Calculated properties

Task: estimate the PBEsol ΔSCF on r2SCAN+rVV10 geometries result for a B atom (bonded to 3 F, and to O of the surface) of intact adsorbed BF3 on (0001) surface of β-Si3N4 with OH and NH coverages of 6.0 and 6.0 nm⁻² (adsorbed at a surface density of 0.67 × 10¹⁴ per cm²) (remark: not checked against measurements; the surface is metastable, as it has a lower form; a bond of the surface opens).
Answer: XPS chemical shift of B 1s vs. B bonded to 3 F in BF3(g) -3.80 eV

Task: estimate the PBEsol ΔSCF on r2SCAN geometries result for C on N's site next to Mg on B's site in h-BN (space group P63/mmc) (at the measured lattice, charge 0, atom: B with 2 N at 1.42 to 1.47 Å and 1 C at 1.47 Å, 1.5 Å from the defect) (remark: such values missed their lab check, which had only other elements).
Answer: B 1s core-electron binding energy shift (ΔCEBE) relative to the pristine lattice -1.01 eV